Simulation summary

We ran r²SCAN shifted to the HSE06 gap on KYC8O8 (P4/mcc) and found that its refractive index at long wavelengths is 1.86, its electronic permittivity is 3.48, its refractive index at 589 nm is 1.93, its birefringence at long wavelengths is 0.228, its birefringence at 589 nm is 0.259 and its Abbe number is 19. We ran r²SCAN+rVV10 on tetragonal La8Sb5Si (No. 82) and found that its formation energy is -1.24 eV per atom. When triclinic C7H3NF2 (No. 2) is calculated with r²SCAN+rVV10 shifted to the HSE06 gap, the refractive index at long wavelengths is 1.77, the electronic permittivity is 3.12, the refractive index at 589 nm is 1.82, the birefringence at long wavelengths is 0.573, the birefringence at 589 nm is 0.645 and the Abbe number is 20. We ran r²SCAN+rVV10 on monoclinic C9H6N2O3 (No. 14) and found that its electrons per atom (filled shells, N 2p) is 2.0 and its band centre from the valence band top (filled shells, N 2p) is -7.69 eV. When cubic FeIrRuTi (No. 216) is calculated with r2SCAN, the plasma frequency is 3.42 eV, the rms Fermi velocity is 5.37 ×10⁵ m/s, the resistivity times mean free path is 23.6 ×10⁻¹⁶ Ω m² and the spin polarisation of current is 11 %. We ran r2SCAN on cubic CoGaNbNi (No. 216) and found that its unscreened plasma energy of free electrons is 1.54 eV, its lowest plasmon is 16.31 eV, its sunlight absorbed by an opaque piece is 46 %, its daylight through a 10 nm film is 23 % and its mean interband ε2 from 800 to 2500 nm is 41. When TiTaP (Pnma) is calculated with r2SCAN, the formation energy is -1.00 eV per atom. We ran r2SCAN on tetragonal Ag4NiY5 (No. 123) and found that its states at the Fermi level is 0.63 per eV per atom. We ran r2SCAN on La2Ir2In3 (C2/m) and found that its mean Bader basin volume (La) is 22.5 Å³, its mean Bader basin volume (Ir) is 26.3 Å³ and its mean Bader basin volume (In) is 22.2 Å³. When La5O4(SeO3)2Br3 (C2/m) is calculated with r2SCAN, the mean electron effective mass is 2.40 electron masses. We ran r2SCAN on tetragonal La2MnPt3Sb4 (No. 115) and found that its electrons per atom (filled shells, La 5d) is 2.1, its band centre from the Fermi level (filled shells, La 5d) is -2.88 eV, its electrons per atom (filled shells, La 4f) is 0.2, its band centre from the Fermi level (filled shells, La 4f) is -1.83 eV, its electrons per atom (filled shells, Mn 3d) is 5.6 and its band centre from the Fermi level (filled shells, Mn 3d) is -3.36 eV. When monoclinic AlAu3Pd (No. 12) is calculated with r2SCAN, the field gradient Vzz (Pd) is 4.94 ×10²¹ V/m², the field gradient's asymmetry (Pd) is 0.06, the quadrupole coupling size (Pd) is 78.8 MHz, the highest NQR line (Pd) is 23.6 MHz, the field gradient Vzz (Al) is -1.77 ×10²¹ V/m² and the field gradient's asymmetry (Al) is 0.69. We ran HSE06 on monoclinic CaLaMnO6Ru (No. 7) and found that its calculated least direct gap is 0.84 eV. We ran r²SCAN+rVV10 on monoclinic C12H11N3O (No. 4) and found that its formation energy is 0.00 eV per atom. When tetragonal Hg2SSe (No. 115) is calculated with r²SCAN+rVV10, the mean Bader basin volume (Hg) is 26.2 Å³, the mean Bader basin volume (Se) is 30.2 Å³ and the mean Bader basin volume (S) is 26.4 Å³. When triclinic Mg5Na2O16P4 (No. 2) is calculated with r2SCAN, the electron density of states mass is 0.48 m_e, the effective density of conduction states at 300 K is 8.3e+18 per cm³, the distance to the next conduction band is 2.52 eV, the hole mass is 7.5 m_e, the hole density of states mass is 10 m_e and the effective density of valence states at 300 K is 8.2e+20 per cm³. We ran r2SCAN on AgPdSe2 (R-3m) and found that its plasma frequency is 4.96 eV, its rms Fermi velocity is 6.44 ×10⁵ m/s, its resistivity times mean free path is 14.0 ×10⁻¹⁶ Ω m², its lowest plasma frequency is 4.26 eV, its highest plasma frequency is 5.27 eV and its resistivity times mean free path along best axis is 12.5 ×10⁻¹⁶ Ω m². We ran r2SCAN on Ba2In2O5 (C2/c) and found that its mean Bader basin volume (Ba) is 23.6 Å³, its mean Bader basin volume (In) is 13.6 Å³ and its mean Bader basin volume (O) is 14.9 Å³. We ran HSE06 on rhombohedral BaCm(CO3)2F (No. 166) and found that its calculated least direct gap is 6.19 eV and its calculated band gap with spin-orbit coupling is 5.63 eV. We ran r²SCAN+U on rhombohedral F6Li2MgV (No. 146) and found that its electron density of states mass is 0.38 m_e, its effective density of conduction states at 300 K is 6e+18 per cm³, its distance to the next conduction band of its spin is 0.87 eV, its distance to the conduction bottom of the other spin is 0.37 eV, its hole density of states mass is 41 m_e and its effective density of valence states at 300 K is 6.6e+21 per cm³. We ran r2SCAN on cubic Ga2O7Pt2 (No. 227) and found that its bulk over shear modulus is 2.21, its longitudinal sound speed is 6.18 km/s, its transverse sound speed is 3.28 km/s, its mean sound speed is 3.67 km/s, its Debye temperature is 502 K and its minimum lattice thermal conductivity is 1.5 W/(m K). When orthorhombic GeY3Zn3 (No. 44) is calculated with r2SCAN, the log moment slope with log volume is -0.73 and the hydrostatic bulk modulus is 70.5 GPa. We ran r2SCAN on Dion–Jacobson layered perovskite BiNb2O7Rb and found that its electron density of states mass is 2.5 m_e, its effective density of conduction states at 300 K is 9.9e+19 per cm³, its distance to the next conduction band is 0.00 eV, its hole mass is 8.2 m_e, its hole density of states mass is 11 m_e and its effective density of valence states at 300 K is 9.7e+20 per cm³. When monoclinic BiLaS3 (No. 14) is calculated with r²SCAN+rVV10, the nearest neighbours (Bi–S) is 2.59 Å and the nearest neighbours (La–S) is 2.85 Å. When orthorhombic AuB2Nb2 (No. 65) is calculated with r2SCAN, the colour CIELAB (L*) is 75, the colour CIELAB (a*) is 1, the colour CIELAB (b*) is 3 and the colour CIELAB (C*) is 3. When hexagonal OSn3Ti5 (No. 193) is calculated with r2SCAN, the field gradient Vzz (Sn) is -15.8 ×10²¹ V/m², the field gradient's asymmetry (Sn) is 0.77, the field gradient Vzz (O) is -0.87 ×10²¹ V/m², the field gradient's asymmetry (O) is 0.00, the quadrupole coupling size (O) is 0.540 MHz and the highest NQR line (O) is 0.162 MHz. When BaAu3Sb (Cmcm) is calculated with r²SCAN+rVV10, the colour CIELAB (L*) is 79, the colour CIELAB (a*) is -3, the colour CIELAB (b*) is 5 and the colour CIELAB (C*) is 6. We ran r2SCAN on tetragonal Ca2Ge3Ir4Mg (No. 115) and found that its plasma frequency is 3.65 eV, its rms Fermi velocity is 5.26 ×10⁵ m/s, its resistivity times mean free path is 19.8 ×10⁻¹⁶ Ω m², its lowest plasma frequency is 3.47 eV, its highest plasma frequency is 3.73 eV and its resistivity times mean free path along best axis is 18.6 ×10⁻¹⁶ Ω m². We ran r²SCAN + SOC on monoclinic Br4S2Tl2U (No. 12) and found that its valence spin splitting is 0.00 meV, its valence spin splitting coefficient α is 0.00 eV Å, its conduction spin splitting is 0.00 meV and its conduction spin splitting coefficient α is 0.00 eV Å. We ran r2SCAN on cubic AlMgScY (No. 216) and found that its mean Bader basin volume (Y) is 19.3 Å³, its mean Bader basin volume (Sc) is 15.1 Å³, its mean Bader basin volume (Mg) is 13.8 Å³ and its mean Bader basin volume (Al) is 43.2 Å³. We ran r²SCAN+rVV10 on monoclinic Ge2S3Se (No. 8) and found that its elastic constant (C44) is 1.8 GPa, its elastic constant (C55) is 3.8 GPa, its elastic constant (C66) is 2.4 GPa, its elastic constant (C15) is -3.9 GPa, its elastic constant (C25) is 2.9 GPa and its elastic constant (C35) is 4.0 GPa. When orthorhombic AgPtSc (No. 63) is calculated with r2SCAN, the states at the Fermi level per eV per atom of its element (Sc 3d) is 0.71, the states at the Fermi level per eV per atom of its element (Pt 5d) is 0.13 and the states at the Fermi level per eV per atom of its element (Ag 4d) is 0.034.